Calculated properties

interstitial O atom near the interface of Al2O3 with GaN(0001), 0.1 Å into the amorphous Al2O3 from interface 2, the N face, (000-1), of GaN against Al2O3, bonded to 3 Al at charge 0, bonded to 3 Al at charge -2
functional: HSE
remark: one site in one model; includes a wider rearrangement of the stack; the defect moves or rebonds away from this site; not converged with the cell's size; its depth differs with its charge; this method missed its lab check
energy of the 0/-2 transition level relative to the valence-band edge of GaN: 1.55 eV
CTL (0/-2) depth below the GaN CBM: 1.66 eV
Fermi level above the amorphous Al2O3 VBM at which charge states 0 and -2 have equal formation energy: 2.82 eV
trap depth below the conduction band of amorphous Al2O3, 0/-2 transition: 2.62 eV

interstitial H atom near the interface of HfO2 with GaN(0001), 2.5 Å into the GaN from interface 1, the Ga face, (0001), of GaN against HfO2, bonded to 1 N at charge +1, bonded to 3 Ga at charge -1
functional: TASK
remark: one site in one model; one charge is only metastable; the same calculation in HSE06 missed its lab check
energy of the +1/0 transition level relative to the valence-band edge of GaN: 3.46 eV

interstitial O near the interface of SiO2 on the polar faces of GaN, 0.2 Å into the GaN from interface 1, the Ga face, (0001), of GaN against SiO2, bonded to 4 Ga at charge +2, bonded to 3 Ga at charge -2
functional: HISS
remark: one site in one model; not converged with the cell's size; its depth differs with its charge; the same calculation in HSE06 missed its lab check
energy of the 0/-1 transition level relative to the valence-band edge of GaN: 2.78 eV
energy of the -1/-2 transition level relative to the valence-band edge of GaN: 3.23 eV

a Ga vacancy near the interface of pseudomorphic Al0.5Ga0.5N on GaN(0001), 1.0 Å into the GaN from interface 1, the Ga face, (0001), of GaN against Al0.5Ga0.5N, at a site bonded to 4 N
functional: TASK
remark: one site in one model; a metastable level in HSE06; a broken-symmetry spin state; the same calculation in HSE06 missed its lab check
energy of the +1/0 transition level relative to the valence-band edge of GaN: 0.01 eV

near-interface V_Ga-2H complex at Al2SiO5 on GaN(0001), 3.5 Å into the GaN from interface 1, the Ga face, (0001), of GaN against Al2SiO5
functional: r²SCAN
remark: one site in one model; a metastable level in HSE06; the same calculation in HSE06 missed its lab check
energy of the 0/-1 transition level relative to the valence-band edge of GaN: 0.83 eV

nitrogen vacancy (V_N) in the vicinity of the Si3N4/GaN(1-100) interface, 4.4 Å into the GaN from interface 2, at a site bonded to 4 Ga
functional: HISS
remark: one site in one model; the same calculation in HSE06 missed its lab check
energy of the +1/0 transition level relative to the valence-band edge of GaN: 3.51 eV
energy of the 0/-1 transition level relative to the valence-band edge of GaN: 3.59 eV

Ga vacancy near the pseudomorphic Al0.25Ga0.75N/GaN(0001) interface, 6.2 Å into the GaN from interface 1, the Ga face, (0001), of GaN against Al0.25Ga0.75N, at a site bonded to 4 N
functional: r²SCAN
remark: one site in one model; one charge is only metastable; the defect moves or rebonds away from this site; the same calculation in HSE06 missed its lab check
energy of the +4/+3 transition level relative to the valence-band edge of GaN: -0.40 eV